compound; symmetry; theory; net magnetic moment [μB per atom]
Mg2IrH6; Fm-3m, #225; r2SCAN meta-GGA; 0.0
GePH; P3m1, #156; r2SCAN+rVV10; 0.0
Ba3Sn6As4S15; R3m; r2SCAN+rVV10; 0.0
SnICl; Pnma, #62; optB86b-vdW; 0.0
LiAs3O4Cl2; Pc, #7; r2SCAN+rVV10; 0.0
CsBiO2; Pma2; r2SCAN+rVV10; 0.0
Co2TeO6; P-31m, #162; r2SCAN+U; 0.0
BaGaH4F; R3, #146; r2SCAN meta-GGA; 0.0
BeCdSi2As4; Pc, #7; r2SCAN+rVV10; 0.0
YTh3; P-6m2, #187; DFT (PBEsol); 0.0
YAl2Si2; P-3m1, #164; r2SCAN meta-GGA; 0.0
Al(CN2)F; Pmmm; HSE06 hybrid DFT; 0.0